Calculated properties

At the DFT (r2SCAN) level, a (100)-oriented tetragonal Hf<sub>3</sub>NbCN<sub>2</sub> surface [I4mm, No. 107] (4.5 Å thick layer) shows a vacuum work function of 2.9 eV.
At the SG4 level, a (001)-oriented orthorhombic Ti<sub>3</sub>TaMo<sub>8</sub> surface [Immm, No. 71] (9.5 Å thick layer) shows a vacuum work function of 4.1 eV.